formula & space group & method & density of states at the Fermi level with spin-orbit coupling [per eV per atom] \\
\hline
La6Ir2SeS3 & C2/m & r2SCAN+rVV10 & 0.54 \\